PBEsol gives dicadmium stannate (Cd$_2$SnO$_4$) (C2/m) a m$_h$* (harmonic average over directions) of 1.351 m0 and an energy per atom referenced to the Pbam structure of 76.80 meV per atom.
vdW-DF3-opt1 gives BaSrSc$_4$S$_4$Se$_4$ (C222) a m$_h$* (harmonic average over directions) of 1.633 m0.
r2SCAN predicts that MgYNS (P4/mmm) has a m$_h$* (harmonic average over directions) of 0.382 m0.
r2SCAN gives NaCl-type caesium fluoride (uniaxial ε_[001] = +1.6%, ε$_⊥$ = 0) a m$_h$* (harmonic average over directions) of 1.987 m0, an E(ε) − E(0) of 0.671 meV per atom and a σ$_{uniaxial}$ (tensile > 0) of 0.748 GPa.
r2SCAN predicts that AcLaLi4Cs2As4 (C2/m) has a m$_h$* (harmonic average over directions) of 0.408 m0, an isotropic shear modulus μ (Hill approximation) of 21.93 GPa, a polycrystalline Young's modulus (Hill) of 53.18 GPa, a highest Gamma-point phonon wavenumber of the calculated cell of 376.1 1/cm, a VRH Poisson's ratio of 0.212 and a longitudinal acoustic velocity (polycrystalline average) of 3.572 km/s.
WC predicts that Ba$_2$TeCl$_2$ (P$\bar{3}$m1) (remark: doubtful) has a m$_h$* (harmonic average over directions) of 1.602 m0.
r2SCAN+D3(BJ) predicts that GaAlWO$_6$ (P$\bar{3}$1c) has a m$_h$* (harmonic average over directions) of 1.305 m0.
MS2 gives CsAuSe (Cmcm) a m$_h$* (harmonic average over directions) of 0.917 m0.
r2SCAN gives Bi$_4$O$_4$TeSe (Cmmm) a m$_h$* (harmonic average over directions) of 0.431 m0 and a formation energy referenced to the I4/mmm phases of Bi$_2$O$_2$Se and Bi$_2$O$_2$Te of 7.941 meV per atom.
r2SCAN gives Cd2SnSiSb4 (I-4) (remark: doubtful: the gap is so narrow that the bands may be inverted) a m$_h$* (harmonic average over directions) of 0.054 m0.
r2SCAN predicts that Ba$_4$BiTe$_2$Br (I4/mmm) has a m$_h$* (harmonic average over directions) of 0.372 m0.
PBEsol gives lithium metatitanate (Li$_2$TiO$_3$) (Imm2) a m$_h$* (harmonic average over directions) of 1.399 m0, an isotropic shear modulus μ (Hill approximation) of 86.20 GPa, a polycrystalline Young's modulus (Hill) of 206.9 GPa, a VRH Poisson's ratio of 0.200 and a longitudinal acoustic velocity (polycrystalline average) of 8.052 km/s.